Calculated properties

- Si: silicon with 1 As and 1 B added, and 3 Si removed, structure c4116c: PBEsol energy relative to the starting structure 0.13 eV